formula; symmetry; functional; calculated lowest direct band-gap energy E_dir [eV]
Mg3Zn2S5; R3m; HSE12; 4.025